First-principles data

At the LAK on r2SCAN geometries level, an O atom (bonded to 3 In and 1 Zn; 3.64 Å from the defect) at interstitial H (charge -1; as a hydroxyl; nearest metals Ga at 2.7 Å, In at 2.8 Å, In at 2.8 Å, Zn at 2.9 Å and In at 2.9 Å) in amorphous InGaZnO4 (a-InGaZnO4) (remark: such values missed their lab check; a learned potential made the glass; it may ionize in a larger cell; metals trap two of the electrons, and in HSE06 such forms are almost never as stable as charge +1) shows a C_Q (e²qQ/h) of ¹⁷O of 2.03 MHz.